boron carbide (B13C2) / PBEsol / average DOS within approximately ±0.4 eV of the Fermi level 0.205 states/eV per atom
Ta3AlC2 MAX phase / optB88-vdW / average DOS within approximately ±0.4 eV of the Fermi level 0.200 states/eV per atom